| Formula | Space group | Case | Method | Remark | Result | measured |
|---|---|---|---|---|---|---|
| tetragonal PbTiO3 | P4mm | (100) surface, ending in TiO2 over PbO, from the bulk band edges | HSE06 | - | E$_{vac}$ − E$_{VBM}$ 5.80 eV | PbTiO3 (P4mm): ionisation energy 6.9 eV (valence band maximum relative to vacuum) |
| MgNi6Si6 | P6/mmm | (10-10) surface, ending in 2 Si over 4 Ni | r2SCAN | - | work function 4.65 eV | - |
| ScFe$_{4}$Al (110) | F$\bar{4}$3m, No. 216 | outermost layer 2 Fe, subsurface ScFe$_{2}$Al and, on the other side, outermost layer ScFe$_{2}$Al, subsurface 2 Fe | r2SCAN | - | mean surface energy γ 1.96 J m⁻²; tensile surface stress averaged over both faces and all in-plane directions 1.3 N/m | - |
| GaCrTaO6 | P42nm | (101) surface, ending in O over Cr, O, O and Ta and, on the other side, ending in O over Ga | r2SCAN | - | mean surface energy γ 1.08 J m⁻²; tensile surface stress averaged over both faces and all in-plane directions -1.4 N/m | - |
| WSb$_{2}$O$_{6}$ (001) | P$\bar{1}$, No. 2 | outermost layer 4 O, subsurface 4 Sb | r2SCAN | - | outward relaxation of surface O atoms relative to the slab center 0.03 angstrom | - |
| skutterudite LaRu$_{4}$Sb$_{12}$ (211) | - | outermost layer Sb, subsurface LaRu$_{2}$ and, on the other side, outermost layer Sb, subsurface Sb and Sb | r2SCAN | - | mean surface energy γ 1.14 J m⁻²; tensile surface stress averaged over both faces and all in-plane directions 0.4 N/m | - |
| Sr4CaTe5 | I4/mmm | (001) surface, ending in SrTe over SrTe and CaTe | r2SCAN+rVV10 | - | outward relaxation of surface Sr atoms relative to the slab center -0.09 angstrom; outward relaxation of surface Te atoms relative to the slab center 0.05 angstrom | - |
| Pb$_{0.943}$Cd$_{0.057}$Se | Fm$\bar{3}$m, No. 225 | substitutionally disordered alloy | r2SCAN+rVV10 | - | atomic volume 28.6 Å3/atom | - |
| Y6SeO12 | R-3 | S on O's site, site 18f at 0.04 0.18 0.89 | r2SCAN with HSE06 band edges | further charges may be stable | (3+/2+) charge transition level above the VBM 0.48 eV; (3+/2+) charge transition level below the CBM 3.44 eV; (2+/0) charge transition level above the VBM 1.51 eV; (2+/0) charge transition level below the CBM 2.40 eV | - |
| BiRuO$_{4}$ (110) | C2/c, No. 15 | outermost layer O, subsurface Ru, from the bulk band edges | r2SCAN | - | conduction band minimum below the vacuum level 5.51 eV | - |
| ZnBeSe$_{2}$ (001) | P$\bar{4}$m2, No. 115 | outermost layer half a plane of Be, subsurface Se | r2SCAN | - | surface LUMO depth below the bulk conduction band minimum 0.38 eV; average surface stress (f$_{xx}$ + f$_{yy}$)/2 (positive in tension) -0.7 N/m | - |
| Co$_{3}$Si (0001) | P6$_{3}$/mmc, No. 194 | outermost layer Co$_{3}$Si, subsurface Co$_{3}$Si | r2SCAN | - | surface energy per unit area 1.72 J m⁻² | - |
| SrCu$_{2}$Ga (10$\bar{1}$1) | R$\bar{3}$m, No. 166 | outermost layer half a plane of Ga, subsurface Cu | r2SCAN | - | average surface stress (f$_{xx}$ + f$_{yy}$)/2 (positive in tension) 0.2 N/m | - |
| VAu$_{5}$ (110) | Cmmm, No. 65 | outermost layer half a plane of Au, subsurface Au and Au | r2SCAN | - | work function 4.93 eV | - |
| wolframite-type MgWO4 | P2/c | (011) surface, ending in O over Mg, from the bulk band edges | r2SCAN | - | E$_{vac}$ − E$_{VBM}$ 6.63 eV | - |
| TlBe2(BO3)F2 | R32 | (0001) surface, ending in half a plane of Tl over F | r2SCAN | - | outward relaxation of surface Tl atoms relative to the slab center -0.23 angstrom | - |
| NbS3-I | P-1 | (10-2) surface, ending in S over half a plane of S, S, S, half a plane of Nb, S, S, S, half a plane of S and S, from the bulk band edges | r2SCAN+rVV10 | - | conduction band minimum below the vacuum level 4.36 eV | - |
| LiGaBr$_{4}$ (13$\bar{3}$) | P2$_{1}$/c, No. 14 | outermost layer 0.5 Br (out of LiGaBr$_{4}$), subsurface half a plane of LiGaBr$_{4}$, LiGaBr$_{3.5}$ (out of LiGaBr$_{4}$) and LiGaBr$_{4}$ | r2SCAN+rVV10 | - | surface energy per unit area 0.15 J m⁻² | - |
| Ca6Te5Se | C2/m | (10-1) surface, ending in Ca over Ca4Te5Se, from the bulk band edges | HSE06 | - | conduction band minimum below the vacuum level 2.60 eV | - |
| CdPdF$_{6}$ | R$\bar{3}$, No. 148 | point defect $\mathrm{v_{F}}$, in the growth limit that most favours this defect | r2SCAN with HSE06 band edges | - | defect formation energy ΔH$_{D}$,q (q = +1, E$_{F}$ = E$_{V}$) -0.30 eV; defect formation energy ΔH$_{D}$,q (q = 0, E$_{F}$ = E$_{V}$) 1.26 eV; defect formation energy ΔH$_{D}$,q (q = -1, E$_{F}$ = E$_{V}$) 4.94 eV | - |
| orthorhombic MoGe$_{2}$ (100) | - | outermost layer Ge, subsurface Ge and 2 Mo | r2SCAN | - | outward relaxation of surface Ge atoms relative to the slab center -0.14 angstrom | - |
| orthorhombic DyFeO$_{3}$ (121) | - | outermost layer O, subsurface 2 O, O and O, from the bulk band edges | r2SCAN+U | 4f levels left out | conduction band minimum below the vacuum level 3.87 eV | - |
| Tm$_{6}$UO$_{12}$ | R$\bar{3}$, No. 148 | point defect $\mathrm{H_{i}}$ | HSE06 | further charges may be stable; 4f levels left out | (+/0) charge transition level above the VBM 2.49 eV; (+/0) charge transition level below the CBM 1.23 eV | - |
| monoclinic ZrO$_{2}$ | - | $\mathrm{Cl_{O}}$-$\mathrm{F_{i}}$ complex | HSE06 | F_i(+1) can rearrange into a lower defect; F_i can rearrange into a lower defect | E$_{bind}$ (positive if bound) for $\mathrm{Cl_{O}}^{+}$ + $\mathrm{F_{i}}^{+}$ -> ($\mathrm{Cl_{O}}$-$\mathrm{F_{i}}$)$^{2+}$ 1.94 eV | - |